## Cu2CdGeS2Se2 (space group Fmm2)
PBEsol results
elastic Debye temperature θD: 271.0 K

## BaSrAlTaO6 (space group F-43m)
PBEsol results
elastic Debye temperature θD: 561.9 K

## Na2LiGaI4 (space group I4/mmm)
PBEsol results
elastic Debye temperature θD: 164.0 K

## GaAlSb2 (space group P-4m2)
r2SCAN results
elastic Debye temperature θD: 282.2 K

## Ge5C3 (space group Cm)
GFN1-xTB (tight binding) results
elastic Debye temperature θD: 353.3 K

## Hf10PbSi (space group C2/m)
PBEsol results
elastic Debye temperature θD: 227.1 K

## MgAgZn2 (space group I-4m2)
r2SCAN results
elastic Debye temperature θD: 222.1 K

## Ti2ZrNi4Sb4 (space group I-42m)
PBEsol results
elastic Debye temperature θD: 374.3 K

## LaAlSe2 (space group P2_1)
PBE0 results
elastic Debye temperature θD: 300.2 K

## Sr2PtH4 (space group I4/mmm)
PBEsol results
elastic Debye temperature θD: 283.1 K

## GeSi4C5 (space group I-4m2)
GFN1-xTB (tight binding) results
elastic Debye temperature θD: 890.5 K

## Sc2SSe2 (space group Immm)
PBEsol results
elastic Debye temperature θD: 346.0 K
hole effective mass (harmonic mean over directions): 0.291 m_0

## Li2HgSiSSe3 (space group Cm)
PBEsol results
elastic Debye temperature θD: 212.5 K

## Ag2HgSiSSe3 (space group Cm)
BEEF-vdW results
elastic Debye temperature θD: 150.0 K

## Zr2PdN (space group R3m)
PBEsol results
elastic Debye temperature θD: 370.7 K

## CaCdOTe (space group P6_3mc)
HSE06 results
elastic Debye temperature θD: 244.2 K

## K2ZnSnTe4 (space group I-42m)
PBEsol results
elastic Debye temperature θD: 157.3 K

## Zr3VN4 (space group Pmm2)
PBEsol results
elastic Debye temperature θD: 658.3 K

## CaPdAuAg (space group I-4m2)
PBEsol results
elastic Debye temperature θD: 244.0 K

## K4AuICl2 (space group P2/m)
PBEsol results
elastic Debye temperature θD: 154.8 K

## YZn3Ru2 (space group Cmmm)
HSE06 results
elastic Debye temperature θD: 341.3 K

## ZrNb2Mo (space group P4/mmm)
HSE06 results
elastic Debye temperature θD: 324.9 K

## LiZr3 (space group Pmmn)
PBEsol results
elastic Debye temperature θD: 273.5 K

## KMg4Sb3 (space group R-3m)
PBEsol results
elastic Debye temperature θD: 248.3 K